The Y(Al)–Cl(O) pair in alpha-Al2O3 (charge +2, spin 1/2, about C1 symmetry, nucleus: Y with 9 O at 2.07 to 3.01 Å and 1 Cl at 2.55 Å, part of the defect, 4.1 Å from the atom with the most spin) was studied in HSE06 (remark: the isotropic part lacks core polarization), where its principal ⁸⁹Y hyperfine value (smallest in size) equals -6.17 MHz, its principal ⁸⁹Y hyperfine value (middle in size) equals -6.24 MHz and its principal ⁸⁹Y hyperfine value (largest in size) equals -15.0 MHz.
Within r2SCAN+rVV10//rev-vdW-DF2, HCO* → CO* + H* on Al/Cu-terminated η2-CuAl(001) (axes b < c < a) (remark: the same calculation in rev-vdW-DF2 missed its lab check) is found to have an activation barrier from the adsorbed reactant of 0.91 eV.
Within harmonic transition-state theory on RPBE//rev-vdW-DF2, the reaction Al(C2H5)3* → Al(C2H5)2* + C2H5* on Al-terminated γ-TiAl(110) precovered with 6.6 C2H5 per nm² (lateral cell area: 1.37 nm²) (remark: the surface itself rearranges; an adsorbed state may be short-lived; the barrier may be too high, as the path starts above the reactants' lowest state; the saddle has no imaginary mode on a rigid slab; the layer rearranges into a higher form than its reference, and a lower one may exist; may include a further rebuilding of the surface; may be too fast, as any rise to the separated fragments isn't counted; the reactant is unbound in this method, so this means little) is found to have a log10 of the forward rate constant in s⁻¹ (200 °C) of -46.4, a log10 of the forward rate constant in s⁻¹ (300 °C) of -36.7 and a log10 of the forward rate constant in s⁻¹ (400 °C) of -29.9.
The band of the O-H stretch of weakly hydrogen-bonded OH bonded to Si (one mode per cell) at the reacting site before the step O-HfCl3* + iPrOH → O-HfCl2(OiPr)* + HCl (earlier: HfCl4 binds at O-H and loses Cl as HCl) on SiO2(101) (α-cristobalite, 4.9 single silanols/nm²) (A_cell = 1.6 nm²) was studied in rev-vdW-DF2 (remark: not checked against measurements), where its infrared intensity (per cell, field normal to the surface) equals 1.9 km/mol.
Within G0W0@ωB97X-D3(BJ)//ωB97X-D3(BJ), gaseous WO2(OtBu)2 (name: bis(tert-butoxo)dioxotungsten) (remark: not checked against measurements) is found to have a binding energy of occupied level 19 (counted from the highest, with levels of like energy grouped) of 16.0 eV, a binding energy of occupied level 20 (counted from the highest, with levels of like energy grouped) of 16.6 eV, a binding energy of occupied level 21 (counted from the highest, with levels of like energy grouped) of 19.0 eV, a binding energy of occupied level 22 (counted from the highest, with levels of like energy grouped) of 22.9 eV, a binding energy of occupied level 23 (counted from the highest, with levels of like energy grouped) of 25.3 eV and a binding energy of occupied level 24 (counted from the highest, with levels of like energy grouped) of 27.6 eV.
A Zn atom (bonded to 4 O; 3.66 Å from the defect) at interstitial H (charge +1; as a hydroxyl; nearest metals Zn at 2.2 Å, Zn at 2.3 Å, Zn at 2.5 Å, Zn at 2.7 Å and Zn at 2.7 Å) in amorphous In-Zn oxide (In:Zn = 1:3) was studied in HSE06 on r2SCAN geometries (remark: such values missed their lab check; a learned potential made the glass), where its quadrupole coupling C_Q of ⁶⁷Zn equals 23.6 MHz.
a Si dangling bond (backed by three Si) near the interface of HfO2 on Si(001) (0.6 Å into the Si from interface 1, the upper (001) face of Si against HfO2, total charge -1, reaction: Si-H + H in a bond of the channel → bare Si + H2) was studied in r2SCAN + transition-state theory with a kT/h prefactor (remark: one path at one site in one model; the products have a lower arrangement; the same calculation in HSE06 missed its lab check), where its log10 of the zero-point-corrected reverse rate per second (at 125 °C) equals 5.5 and its log10 of the zero-point-corrected reverse rate per second (at 400 °C) equals 8.8.
Within LAK on r2SCAN geometries, an H atom (neighbours Ga at 1.60 Å (which has 3 O), Zn at 1.93 Å (3 O); nearest O at 2.73 and 2.74 Å) at an O vacancy holding two H (charge 0; as two H on metals; the missing O was bonded to 2 Ga and 2 Zn; nearest metals Ga at 2.2 Å, Ga at 2.4 Å, Zn at 2.5 Å, Zn at 2.6 Å and Ga at 3.6 Å) in amorphous Ga-Zn oxide (Ga:Zn = 2:1) (remark: such values missed their lab check, which had only other elements; a learned potential made the glass) is found to have a quadrupole coupling C_Q of ²H of 0.068 MHz and a field-gradient asymmetry η of 0.29.
an extra Ag atom in amorphous hydrogenated SiC (SiC:H) containing 42% H (charge: 0, configurational average over supercells) was studied in r2SCAN+rVV10 on r2SCAN geometries (remark: not checked against measurements; the glass is a bond-switching model; charge or spin leaves the guest in some cells), where its barrier to migrate 10 Å from its lowest site equals 1.20 eV.
Within r2SCAN+rVV10, a surface W atom (bonded to 10 W, and to O of the adsorbate; 0.1 Å above the adsorbate-free surface's top heavy atom) beside intact adsorbed AlMe2(OiPr) on uncovered (110) face of tungsten (adsorbed at an areal density of 0.88/nm²) (remark: at best metastable, as a reacted form is lower) is found to have a shortest bond length W-W of 2.73 Å, a longest bond length W-W of 3.22 Å and a bond length W-O (to the adsorbate) of 2.08 Å.
t-ZrO2:La (P42/nmc) with 6.25% La on the cation sublattice and 1.56% charge-compensating V_O on the O sublattice (Zr30La2O63 SQS supercell, one configuration, matched to the polar phase's (001) plane at -2% biaxial strain, own lowest-energy orientation) was studied in HSE06 on r2SCAN+rVV10 geometries (remark: not checked against measurements), where its highest filled level relative to the polar Pca21 film's (aligned at the anions) equals -0.09 eV and its lowest empty level relative to the polar Pca21 film's (aligned at the anions) equals 0.52 eV.
Within HSE06 on r2SCAN geometries, an O atom (bonded to 3 In; 3.20 Å from the defect) at interstitial H (charge +1; as a hydroxyl; nearest metals In at 2.5 Å, In at 2.5 Å, In at 2.6 Å, In at 3.1 Å and Ga at 3.3 Å) in amorphous In-Ga-Zn-O (In:Ga:Zn = 3:2:1) (remark: such values missed their lab check; a learned potential made the glass; the sign means little, as η is near 1) is found to have a quadrupole coupling C_Q of ¹⁷O of 4.58 MHz.
outward diffusion of C at the Ti(0001) surface (1.9 C atoms/nm², from its most stable site up to 2.15 Å deep to that on the surface) was studied in r2SCAN+rVV10 + harmonic transition-state theory on rescaled rev-vdW-DF2 geometries and vibrations (remark: the same calculation in rev-vdW-DF2 missed its lab check; magnetic, but relaxed without spin), where its log10 of the rate constant in s⁻¹ (200 °C) equals 3.6, its log10 of the rate constant in s⁻¹ (300 °C) equals 5.3 and its log10 of the rate constant in s⁻¹ (400 °C) equals 6.5.
Within optB86b-vdW on r2SCAN geometries, Zr migration by the vacancy mechanism in Ti3SiC2 [P63/mmc] (on Si's site, paired with a vacancy of Si) (remark: not checked against measurements; activation energies built on it missed their lab check) is found to have a migration barrier (within the (001) plane) of 0.99 eV and a top of the highest hop in which the guest moves (above the lowest guest-vacancy pair) of 0.99 eV.
Within LC-ωPBE-D3(BJ)/SMD//B3LYP-D4, the cleavage of the Al–O bond by aqueous Cl⁻ in the Al(OH)2(H2O)-OAl(OH)2(H2O) cluster model of Al2O3 (3 extra explicit H2O, [etchant] = 1 M, incoming ligand coordinates to the metal first) (remark: this method missed its lab check; includes the metal's uptake of water; the metal may hold too few waters; forms with a further bridge, which can be much lower, were left out) is found to have a Gibbs energy of the intermediate relative to the separated reactants (with the bond whole and a new group other than water on the metal, 25 °C) of 1.8 kJ/mol and a Gibbs energy of the product complex relative to the separated reactants (25 °C) of 11.6 kJ/mol.
The Mg(B)–C(B) pair in cubic BN [F-43m, No. 216] (charge -2, C1 symmetry, local vibrational mode: the only one) was studied in r²SCAN (remark: may lie within the host's longitudinal optical band), where its share of the mode's kinetic energy (on the defect's C) equals 0.51, its share of the mode's kinetic energy (on an N 1.41 Å from the defect's C) equals 0.19, its share of the mode's kinetic energy (on an N 1.45 Å from the defect's C) equals 0.12 and its angle of the motion from a ⟨110⟩ direction (for the defect's C) equals 11 degrees.
Within PBEsol ΔSCF on r2SCAN+rVV10 geometries, a C atom (bonded to 3 H and Si; one of 3 alike) of intact adsorbed trimethyl(pyrrolidino)silane on Ru(0001)-p(2×2)-O (θ = 1/4, hcp sites) (adsorbed at an areal density of 0.99/nm²) (remark: not checked against measurements; the hole is probably overscreened in this small cell; a charge-transfer final state, so the main line may lie higher) is found to have a core-level C 1s binding-energy shift (relative to C bonded to 3 H and Si in gaseous SiMe3(NC4H8), after adding the adsorbate-free surface's work function) of 0.34 eV.
an unsupported (001) nanosheet comprising 6 cationic layers of m-HfO2 (P21/c) (2×1 cell, bare, 1 Ta on Hf sites and 1 N on O sites per 53 Å² cell, dopants in the second cation layer) was studied in one-shot HSE06 on r2SCAN+rVV10 orbitals and geometries (remark: not checked against measurements; the k-mesh can miss a band edge), where its ionisation energy (face near the dopants) equals 7.95 eV, its ionisation energy (far face) equals 8.17 eV, its electron affinity (face near the dopants) equals 2.76 eV, its electron affinity (far face) equals 2.99 eV and its calculated band gap (counting any surface states) equals 5.18 eV.
aqueous-phase Ge–H bond breaking induced by NH2O⁻ in the GeH2(SiH3)–H cluster representing SiGe (3 additional explicit water molecules, 1 M etchant, associative mechanism) was studied in ωB97M-V/SMD//B3LYP-D4 (remark: this method missed its lab check; ωB97M-V's barriers for Ge and SiGe are far above those from measured etch rates), where its Gibbs energy barrier at 25 °C (largest rise from the reactants or any minimum reached first) equals 122.8 kJ/mol, its log10 of the Eyring rate per bond in s⁻¹ (25 °C, 1 mol/L of etchant) equals -8.7 and its log10 of the second-order Eyring rate constant per bond in L mol⁻¹ s⁻¹ (25 °C, dilute limit) equals -8.7.
The reaction Si(SiH3)4(g) → Si(SiH3)3* + SiH3* (dissociative adsorption; Si(SiH3)3 goes to the Si adatom and SiH3 to the Si rest atom) at an adatom and the nearest rest atom (bare Si and bare Si) on clean Si(111)-2×2 with adatoms (1.54 nm² cell) was studied in r2SCAN+rVV10, where its zero-point correction to the activation barrier (from the adsorbed state) equals -0.01 eV, its zero-point correction to the transition-state energy (relative to the separated reactants) equals -0.01 eV, its zero-point correction to the adsorption energy before reaction equals 0.00 eV and its zero-point correction to the reaction energy (from the separated reactants to the product) equals 0.04 eV.
The reaction Si-OH + HBr → Si-Br + H2O of one molecule with one Si-OH bond in a-SiO2 (1 OH per 6 Si, Si36O75H6 supercell) (local geometry of one 1.62 Å bond selected for an energetically low transition state: target Si linked to 4 O, outgoing O to 1 H and 1 Si at 124° relative to the reacting bond) was studied in PBE0-D3(BJ) on r2SCAN+rVV10 geometries (remark: the glass is a bond-switching model), where its calculated gap of the cell at Γ (before the molecule comes) equals 8.32 eV, its calculated gap of the cell at Γ (with the molecule beside it, before it reacts) equals 7.66 eV, its calculated gap of the cell at Γ (at the transition state) equals 6.45 eV and its calculated gap of the cell at Γ (in the product) equals 7.67 eV.
the reactant complex of the gas-phase protolysis MoHCp2(OH) + H2O → MoCp2(OH)2 + H2 (spin-zero state) was studied in ωB97X-D3(BJ), where its H-H distance (bond that the reaction forms) equals 3.96 Å and its H-H Mayer bond order (bond that the reaction forms) equals 0.00.
Within r2SCAN+rVV10, rutile-type TiO2 with 4 Zn and 8 Sb substituted on the Ti sublattice per 12-formula-unit cell (lowest-energy config. found, stress = 0, SG P42/mnm) (remark: not checked against measurements) is found to have a share of O in the valence band edge of 0.72, a share of Zn in the valence band edge of 0.24, a share of Sb in the conduction band edge of 0.46, a share of O in the conduction band edge of 0.44 and a share of Zn in the conduction band edge of 0.11.
Fe on Ga's site next to Zn on Ga's site in beta-Ga2O3 [C2/m] (charge +1, spin 3/2, on the Ga site with 4 O at a mean 1.84 Å and the Ga site with 6 O at a mean 2.00 Å, about C1 symmetry, nucleus: Ga with 6 O at 1.91 to 2.11 Å, 3.09 Å from the atom with the most spin) was studied in HSE06 (remark: the ground state is unsure; the isotropic part lacks core polarization), where its principal ⁶⁹Ga hyperfine value (smallest in size) equals 7.23 MHz, its principal ⁶⁹Ga hyperfine value (middle in size) equals 7.59 MHz and its principal ⁶⁹Ga hyperfine value (largest in size) equals 10.6 MHz.